formula & symmetry & theory & result \\
\hline
triclinic H$_{10}$MgRb$_{2}$Si$_{2}$Zn$_{2}$ & P$\bar{1}$ & DD-RSH-CAM with spin-orbit coupling & computed minimum direct energy gap less the fundamental gap with the dielectric-dependent range-separated hybrid DD-RSH-CAM 0.12 eV \\
tetragonal Ga$_{4}$Li$_{2}$MgSe$_{8}$ & P$\bar{4}$ & r²SCAN+rVV10 & density ρ 4.35 g/cm^3; cohesive energy (E$_{coh}$) 3.54 eV atom⁻¹ \\